We ran r²SCAN on Al4B3P3As4 in R3m (+1.5% uniaxial strain along [0001], other dimensions held) and found that its calculated band gap is 0.73 eV.

We ran PBEsol+SOC on tetragonal Ag3Ti2 in #139 and found that its calculated band gap is 0.00 eV.